HSE06 hybrid DFT gives the (100) facet of monoclinic intermetallic Fe5Rh [No. 12] (4.3 Å film) (remark: doubtful) a work function of 3.30 eV.
DFT (PBEsol) predicts that a lead dopant on a platinum site (Pb_Pt) in trigonal intermetallic Pt2Al3 [No. 164] (1 in 18) has a density of states within about 0.4 eV of the Fermi level of 0.179 states/eV per atom.
DFT-LDA predicts that a neutral Se vacancy (site 2 of 2) in Ge5S2Se2Te [Cm] (30-atom cell) has a calculated gap between filled and empty levels of 0.000 eV.
BEEF-vdW gives a sheet of CuBi [Pmma] (1 layer) (remark: doubtful: it includes the strain energy of another functional's geometry) a formation energy of 0.12 eV/atom.